Calculated properties

Compound & Symmetry & Case & Method & Result & experiment \\
\hline
TiO2 & Pnma & (010) surface, 3.7 Å film & LDA & surface energy γ 0.5 J/m^2 & TiO2 (rutile, P42/mnm): mean surface energy 2.2 J/m² (anhydrous surface) \\
rhombohedral Cu$_{3}$Co$_{2}$ & R$\bar{3}$m & - & MACE-MPA-0 (machine-learned potential) & bulk modulus 157 GPa & - \\
HfTi5N6 & C2/m & (100) surface, 9.0 Å film & GGA-PBE & E$_{vac}$ − E$_{F}$ 2.8 eV & - \\
hexagonal InS & P6$_{3}$/mmc & two-dimensional structure, 2L & HSE & CBM depth below vacuum 4.3 eV & - \\